Relaxed structures from a DFT study of interstitial O near the interface of amorphous Al2O3 on amorphous InGaZn4O7

They can include metastable forms and reference structures, such as a clean host or a free molecule. Learned potentials proposed many of the starting structures, and made any amorphous part.

A periodic cell (Al104Ga22In22O311Zn88, charge +2), relaxed in HSE06:
547
Lattice="11 11 0 -11 11 0 0 0 25.5228" pbc="T T T"
Zn 3.563 4.388 0.038
Al -7.382 12.354 0.028
Al 3.63 12.354 0.025
Zn 3.589 15.399 0.043
Zn 0.554 1.338 0.179
O -2.441 7.758 0.166
Zn 0.567 12.363 0.158
O -5.49 14.881 0.152
O 5.537 14.898 0.165
O -2.427 18.771 0.164
Al -0.314 4.583 0.335
Al -0.306 15.608 0.335
Zn 2.258 17.965 0.33
Zn 2.237 6.979 0.373
Zn -0.487 7.905 0.436
Zn -5.905 8.636 0.354
Zn 5.095 8.65 0.368
Zn -0.47 18.922 0.417
Ga -4.362 11.495 0.495
Ga 6.658 11.506 0.493
O -4.008 9.726 0.565
O 7.016 9.738 0.564
In -3.428 5.824 0.653
In -3.419 16.834 0.657
O -7.793 8.839 0.754
O 3.205 8.851 0.775
O 2.996 5.611 1.423
O -4.982 7.2 1.41
O 6.013 7.21 1.411
Zn -2.38 13.299 1.395
Zn 8.629 13.301 1.411
O 3.006 16.621 1.421
O -7.04 12.866 1.686
O 3.971 12.866 1.684
O -0.561 1.554 1.824
O -0.56 12.569 1.802
O -3.225 14.978 2.046
O -3.217 3.986 2.057
O -0.131 4.473 2.119
O 0.876 7.597 2.099
In -3.255 8.449 2.101
In 7.752 8.45 2.096
O -4.128 12.357 2.099
O 6.88 12.365 2.101
O -0.127 15.493 2.119
O 0.877 18.607 2.088
In -5.271 14.193 2.245
In 5.735 14.2 2.254
Zn -6.527 6.525 2.371
Zn 4.469 6.52 2.366
O -2.347 17.582 2.542
Zn 1.366 5.693 2.572
O -2.326 6.595 2.558
Zn -8.618 8.892 2.59
Zn 2.376 8.892 2.606
Zn 1.376 16.71 2.563
Zn -0.304 10.901 2.739
Zn 10.708 10.888 2.769
O -1.458 9.359 2.923
O -1.458 20.344 2.943
O -9.315 10.679 3.035
O 1.68 10.689 3.02
Ga -7.935 11.96 3.036
Ga 3.068 11.967 3.03
Zn 0.341 13.797 3.143
Zn 0.339 2.787 3.157
O -6.118 15.87 3.29
O 4.889 15.877 3.301
Zn -0.514 7.692 3.532
Zn -0.497 18.685 3.523
In -2.05 4.824 3.633
O -7.195 7.913 3.615
O 3.794 7.902 3.62
O -4.036 9.581 3.628
O 6.963 9.573 3.625
In -2.052 15.817 3.619
O 2.182 2.433 3.804
O -6.597 11.009 3.839
O 4.398 11.008 3.838
Zn -4.688 11.639 3.847
Zn 6.311 11.632 3.838
O 2.184 13.441 3.792
O 1.965 5.446 4.446
Zn -5.705 8.94 4.434
Zn 5.294 8.931 4.413
O -5.459 13.537 4.352
O 5.538 13.534 4.352
O 1.968 16.456 4.44
In 3.461 3.847 4.607
Ga -2.349 10.009 4.573
Ga 8.65 9.986 4.585
In 3.455 14.857 4.61
O -0.785 3.388 4.693
O -0.781 14.395 4.679
Zn -5.233 5.722 4.83
O 10.285 11.141 4.767
O -0.722 11.165 4.751
Zn -5.229 16.696 4.819
O 0.939 8.394 4.865
O 0.942 19.381 4.858
O -1.024 6.301 5.026
Zn 1.058 10.353 5.047
O -1.033 17.311 5.011
Zn 2.61 7.292 5.076
Zn -9.935 10.334 5.098
Zn 2.625 18.305 5.073
O -3.41 5.012 5.281
O 7.674 11.404 5.335
O -3.409 15.998 5.269
O -3.326 11.41 5.356
O 6.358 7.354 5.53
O -4.638 7.368 5.557
In 0.395 4.824 5.74
Zn 4.247 11.449 5.724
Zn -6.745 11.457 5.724
In 0.394 15.825 5.726
O -2.051 8.625 5.752
O -2.074 19.624 5.803
Ga -2.858 6.87 5.89
Zn -1.583 12.531 5.921
Zn 9.414 12.519 5.899
Ga -2.864 17.843 5.882
O -6.359 15.628 6.075
O 4.644 15.636 6.075
O -5.923 9.727 6.199
O 5.072 9.712 6.184
O -8.6 11.196 6.214
O 2.382 11.187 6.195
In -4.551 14.205 6.17
In 6.442 14.222 6.157
In -0.239 7.953 6.585
In -0.233 18.942 6.573
O 1.792 3.564 6.698
O 1.793 14.564 6.682
O 3.23 7.681 6.864
Zn -4.367 10.776 6.904
Zn 6.627 10.774 6.872
O 3.255 18.699 6.851
Zn 1.498 1.649 6.994
O -5.628 12.439 7.019
O 5.367 12.437 7.022
Zn 1.499 12.644 7.004
O -2.809 13.45 7.137
O 8.172 13.419 7.12
Zn -5.676 8.111 7.223
Zn 5.278 8.068 7.165
O 0.561 6.157 7.424
Zn 2.747 9.559 7.418
O 0.559 17.151 7.41
Zn -8.228 9.56 7.454
O -0.306 1.421 7.58
O 0.769 9.348 7.648
O -0.306 12.44 7.596
O 0.771 20.384 7.58
O -2.277 6.924 7.725
O -2.294 17.856 7.715
Zn 4.659 5.069 7.97
Zn 4.669 16.089 7.968
O -4.755 15.014 8.185
O 6.244 15.014 8.188
Zn 2.32 17.776 8.241
Zn 2.304 6.782 8.284
O 6.783 9.687 8.448
Zn -1.303 2.83 8.475
Ga 1.956 3.813 8.546
O -5.409 6.736 8.535
O 5.604 6.721 8.488
O -4.242 9.624 8.451
Zn -1.301 13.84 8.543
Ga 1.961 14.803 8.534
Zn 0.038 10.811 8.639
Zn 4.209 12.145 8.562
Zn -6.779 12.168 8.56
Zn 0.054 21.799 8.643
Zn -3.704 5.657 8.729
Zn 6.942 13.287 8.722
Zn -4.012 13.333 8.783
Zn -3.683 16.587 8.784
Zn -0.743 5.748 8.937
O -7.177 10.293 8.945
O 3.813 10.262 8.904
O -8.444 13.108 8.943
O 2.549 13.09 8.909
Zn -0.738 16.707 8.942
In 8.29 8.466 9.068
O 3.111 16.086 9.124
O -2.22 4.476 9.199
O 3.114 5.08 9.153
In -2.685 8.497 9.175
O -2.201 15.46 9.349
O 0.358 3.973 9.403
O 0.393 14.992 9.434
O -1.5 10.112 9.698
O 9.482 10.07 9.664
O -5.346 12.414 9.923
O 5.68 12.36 9.919
O 2.422 18.685 9.886
O 2.401 7.594 9.983
Zn -5.307 10.232 10.079
Zn 5.692 10.225 10.053
O -2.449 13.034 10.072
O 8.557 13.02 10.061
O -0.557 7.072 10.335
Zn 5.502 7.206 10.329
O -9.868 10.929 10.291
O 1.17 10.933 10.264
O -0.507 18.091 10.275
O -3.454 7.05 10.434
Zn -5.462 7.257 10.402
O -3.472 18.079 10.407
In 2.818 9.562 10.649
In -8.154 9.586 10.706
Ga 8.499 11.305 10.715
Ga -2.421 11.366 10.823
Ga -2.626 3.733 10.878
In -8.86 12.652 10.983
In 2.154 12.65 10.987
O 4.765 8.818 11.149
Ga -2.571 14.677 11.097
Ga 1.134 18.213 11.068
Ga 1.063 7.2 11.155
Zn 3.484 16.053 11.217
Zn 3.416 5.14 11.309
O -6.223 8.83 11.254
Zn -0.268 20.848 11.342
Zn 0.318 4.29 11.353
Zn -0.22 9.92 11.359
O -3.836 10.411 11.357
O 7.138 10.365 11.39
Ga 5.41 13.383 11.41
Ga -5.595 13.476 11.378
O 6.638 14.779 11.424
O -4.393 14.895 11.356
Zn 0.397 15.389 11.395
O 3.727 14.128 11.526
O -7.282 14.208 11.639
Zn -1.998 17.938 11.69
O -1.487 4.832 11.792
Zn -2.02 6.904 11.809
O 3.494 11.251 11.808
O -6.054 6.107 11.946
O -7.559 11.297 11.863
O -1.41 15.938 11.867
O 4.933 6.19 11.985
O 1.207 19.775 12.033
O 0.672 2.547 12.147
O 1.564 5.644 12.117
O 1.241 8.787 12.071
O 1.731 16.732 12.078
O 9.642 11.273 12.164
O -1.177 11.406 12.16
O 0.749 13.644 12.157
O -1.628 8.677 12.604
O -1.551 19.585 12.677
Zn -4.577 5.228 12.789
Zn 5.071 7.991 12.832
Zn -4.526 16.279 12.768
O -2.515 13.618 12.865
Ga -0.814 1.756 13.02
Zn -6.239 7.835 12.98
Zn -3.28 9.591 13.003
Zn 7.888 9.673 13.055
O -5.353 12.582 13.083
Ga -0.791 12.956 13.099
O -2.38 2.733 13.237
O 5.642 12.551 13.16
Al -6.863 11.537 13.434
Al 4.091 11.463 13.417
O -3.016 6.135 13.63
Zn -0.02 8.715 13.666
O -3.04 17.185 13.684
Zn 0.095 19.543 13.694
Zn -1.735 4.678 13.751
Zn -1.332 16.299 13.824
Zn -6.743 14.319 13.938
O 3.037 18.54 13.887
Ga -3.877 13.323 14.048
Al 2.071 17.051 14.028
Al 1.351 5.597 14.059
O -4.615 8.318 14.123
O 6.434 8.396 14.096
Zn 1.585 13.701 14.139
Zn 4.322 14.179 14.088
O 0.124 6.896 14.205
Ga 7.111 13.296 14.204
O 2.775 15.406 14.246
Zn 1.553 2.582 14.254
O 0.014 4.205 14.347
O 2.71 4.427 14.298
O 2.822 7.251 14.257
O 4.2 9.868 14.333
O -6.745 9.989 14.347
O 3.174 12.601 14.277
O -4.82 14.98 14.304
O 0.286 17.657 14.299
O -7.735 12.685 14.352
O -0.426 14.77 14.407
O 6.204 14.987 14.357
O 0.095 1.274 14.48
O 0.182 12.295 14.451
O -3.791 10.683 14.586
O 7.215 10.702 14.632
O 4.07 6.778 14.776
O 1.245 9.693 14.838
O 1.265 20.674 14.814
Al -8.127 8.939 14.943
Al -3.385 7.283 14.959
Al -3.53 18.251 15.022
Al 2.794 8.928 15.063
Al -5.186 9.778 15.25
Al 5.799 9.78 15.264
Al -10.672 10.977 15.584
Al 0.367 11.049 15.58
O -3.198 12.927 15.746
O -1.928 7.934 15.802
O 3.906 6.018 15.929
O 9.692 10.325 15.936
O 7.845 12.855 15.872
O 1.238 5.646 16.045
Al -0.199 6.878 15.951
O -1.3 10.5 15.971
Al -2.898 11.224 15.976
Al -4.888 15.581 16.03
Al 5.903 15.752 16.045
O 4.4 16.675 16.016
O 1.959 17.006 16.017
O -2.153 18.721 16.016
Al 8.133 11.144 16.054
Al -0.185 14.737 16.117
O -4.543 17.319 16.132
Al 0.345 17.661 16.11
Al -0.006 4.185 16.182
Al 2.823 4.452 16.157
O 4.595 14.201 16.17
Al 3.031 15.392 16.165
O 1.573 3.152 16.264
O -4.113 6.387 16.277
O 1.544 14.238 16.27
O -6.365 14.476 16.253
O -1.224 5.558 16.478
O -5.64 11.255 16.543
O -7.821 8.435 16.587
O 5.331 11.144 16.555
O 3.063 8.415 16.707
O 6.253 8.841 16.689
O -4.613 8.967 16.715
O -0.733 16.399 16.665
O -3.39 15.196 16.92
O -3.684 4.146 16.985
Al -1.319 9.072 17.002
O 0.334 19.183 17.029
Al -1.308 19.887 16.986
O 0.248 8.244 17.08
O -10.146 11.497 17.098
O 0.927 11.54 17.085
Al -6.164 12.877 17.098
O -0.991 3.111 17.175
Al 4.881 12.765 17.161
O -1.098 13.861 17.276
Al 3.488 17.483 17.383
Al 1.58 1.96 17.547
Al -2.64 5.452 17.513
Al -2.97 13.527 17.524
Al 8.054 13.627 17.506
Al 3.464 6.646 17.596
Al 1.655 12.993 17.555
Al -2.246 16.342 17.623
O -3.253 11.095 17.732
Al 6.402 7.406 17.778
Al -4.624 7.536 17.829
O 7.723 10.866 17.756
Al 1.924 19.668 17.833
O 3.045 4.878 17.884
Al 1.769 8.698 17.931
O -7.715 12.55 17.909
O 3.111 15.711 17.945
Al 6.056 10.19 17.991
Al -4.92 10.333 17.983
O 3.314 12.518 17.969
O 6.21 13.309 18.25
O -4.797 13.448 18.156
O -6.017 6.621 18.434
O 5.006 6.535 18.462
O -3.214 17.54 18.484
O -3.301 6.659 18.634
O 2.381 18.184 18.599
O 2.319 7.255 18.714
O -1.559 9.48 18.701
O -1.469 20.416 18.67
O -8.747 10.042 18.842
O 1.151 2.995 18.911
O 2.173 10.078 18.89
O 8.933 12.858 18.906
O 1.125 13.934 18.944
Al -0.761 3.158 19.027
O -1.933 4.575 19.056
O 5.977 8.767 19.087
O -5.062 8.898 19.071
O -2.206 12.944 19.123
Al -0.751 14.063 19.145
Al 8.97 11.114 19.208
Al -7.652 11.369 19.24
O -1.755 15.589 19.172
O 5.081 11.09 19.332
O -5.886 11.233 19.319
Al -2.059 11.188 19.283
Al 3.325 11.347 19.295
Al 2.519 4.239 19.458
Al 2.53 15.188 19.501
Al -5.235 14.123 19.713
Al 5.737 14.106 19.73
O -4.575 4.708 20.056
O 1.131 5.309 20.084
Al 5.192 5.933 20.128
Al -5.818 5.958 20.062
Al -1.03 8.528 20.078
O 3.943 14.102 20.119
O -7.036 14.168 20.052
O -4.527 15.718 20.06
O 1.143 16.287 20.07
O 0.74 19.412 20.143
Al -0.982 19.523 20.083
Al -2.84 5.641 20.159
O 0.697 8.459 20.162
Al -2.824 16.629 20.167
O 10.688 11.242 20.259
O -0.341 11.287 20.288
Al 2.032 17.955 20.323
Al 1.983 6.986 20.404
Al -9.799 10.149 20.42
O -1.743 18.049 20.446
O -1.659 7 20.466
Al 1.155 10.187 20.471
O 7.784 10.852 20.544
O 3.556 5.602 20.639
Al 5.043 8.65 20.592
Al -5.971 8.663 20.569
O -3.252 10.839 20.571
O 3.569 16.586 20.628
O -8.549 11.45 20.769
O 2.443 11.444 20.832
O -0.468 3.041 20.881
Al -4.898 11.384 20.895
Al 6.122 11.351 20.854
O -7.695 8.341 20.963
O 3.311 8.344 21.005
O -0.437 14.026 20.972
O -5.105 13.112 21.144
O 5.904 13.068 21.15
O -5.148 7.183 21.174
O 5.853 7.162 21.214
Al 0.581 4.342 21.417
Al 0.589 15.37 21.438
Al -0.257 1.445 21.631
O -5.725 10.014 21.645
O -1.498 9.2 21.656
O 5.316 9.997 21.663
Al -0.246 12.436 21.716
O -1.471 20.208 21.652
Al -6.775 13.673 21.822
Al 4.262 13.635 21.86
O 2.214 3.756 22.034
O -2.626 5.554 22.023
O -2.607 16.559 22.024
O 2.201 14.77 22.055
O 1.837 17.639 22.129
O 1.831 6.649 22.167
Al -1.972 7.298 22.192
Al -2.599 10.503 22.238
Al 8.424 10.516 22.221
Al -1.981 18.313 22.189
O -10.031 10.078 22.348
O 0.923 10.111 22.386
Al 3.283 5.344 22.523
O -1.767 12.139 22.544
O 9.244 12.158 22.51
Al 3.291 16.345 22.507
Al -8.65 11.343 22.563
Al 2.352 11.338 22.62
Al -8.027 8.079 22.732
O -7.046 12.178 22.747
Al 2.991 8.079 22.777
O 3.969 12.156 22.796
O -6.284 15.107 22.803
O 4.719 15.09 22.82
O 1.059 1.636 22.904
O -0.207 4.798 22.952
O -3.367 7.934 23.005
O 7.633 7.943 23.017
O -4.176 11.348 22.969
O 6.853 11.333 22.988
O 1.073 12.635 22.974
O -0.204 15.827 22.967
O -6.787 6.841 23.146
Al -5.026 7.226 23.071
Al 5.977 7.228 23.106
O 4.213 6.829 23.179
Al -2.041 4.587 23.337
O -0.563 7.498 23.273
Al -2.035 15.597 23.345
O -0.559 18.504 23.252
Al -0.397 9.316 23.39
Al -5.943 10.576 23.377
Al 5.079 10.578 23.385
O -3.441 14.398 23.397
O 7.56 14.389 23.395
Al -0.374 20.32 23.357
O -7.74 9.865 23.473
O 3.256 9.852 23.49
Al -3.114 12.679 23.544
Al 7.909 12.672 23.544
Al 0.821 17.37 23.643
Al 0.814 6.356 23.666
Al 1.639 3.269 23.766
Al 1.659 14.295 23.784
O -2.05 9.954 23.901
O 8.975 9.966 23.886
Al -4.959 15.226 23.996
Al 6.049 15.227 23.996
O 2.268 5.089 24.083
O -5.245 8.88 24.07
O 5.753 8.878 24.086
O 2.292 16.112 24.091
O -4.467 5.89 24.206
O 1.936 7.876 24.231
O -4.459 16.884 24.219
O 1.938 18.883 24.199
Al -3.308 8.886 24.549
Al 7.715 8.907 24.548
O -7.992 13.738 24.753
O 3.024 13.752 24.77
Al -8.875 9.581 24.987
Al 2.115 9.578 25.01
O 0.388 3.164 25.092
O -1.922 4.748 25.116
O 0.293 9.54 25.096
O -5.955 11.421 25.067
O 5.06 11.415 25.081
O 0.405 14.194 25.102
O -1.917 15.754 25.123
O 0.304 20.55 25.069
O -3 12.476 25.262
O 8.026 12.483 25.266
O 0.341 6.152 25.425
O 0.351 17.171 25.412
O -8.823 11.325 25.5
O 2.181 11.33 25.486
